First-principles data

## t-HfO$_{2}$(001) covered by cubic ScAl$_{3}$(100)
r2SCAN+rVV10 with HSE06 band edges results
remark: this method failed a lab check: a barrier's change between two metals on one substrate
Φ$_{Bn}$: 1.40 eV
Φ$_{Bp}$: 4.91 eV

## ScRh deposited on 6H-SiC(000-1)
r2SCAN with HSE06 band edges results
remark: this method failed its lab check
Φ$_{Bn}$: 1.47 eV
Φ$_{Bp}$: 1.43 eV